First-principles data

Compound	Symmetry	System	Functional	Remark	Result
In2GaBNP3	P1	-	DFT-r2SCAN	-	orientationally averaged effective hole mass (harmonic average) 0.182 m_e
SbAs3Te6	P21/m	+3.6% biaxial strain in the (001) plane, other dimensions held	DFT-PBEsol	doubtful: it relaxed to a cell whose proportions differ from the given one's by over 8%	orientationally averaged effective hole mass (harmonic average) 0.316 m_e; E(ε) − E(0) 16.86 meV per atom; half-trace of the in-plane stress tensor (compression negative) 2.292 GPa
PbZrO3 (PZO)	R-3c	+3% shear strain between [1-100] and [0001]	DFT-r2SCAN	-	orientationally averaged effective hole mass (harmonic average) 0.783 m_e; median energy of optical excitations 6.588 eV; E(ε) − E(0) 1.148 meV per atom; shearing stress (τ) 1.506 GPa
BeMg3S2Te2	R3m	-	DFT-r2SCAN	-	orientationally averaged effective hole mass (harmonic average) 0.480 m_e; Hill shear modulus 20.33 GPa; VRH Young's modulus 53.85 GPa; C11 84.64 GPa; C12 34.68 GPa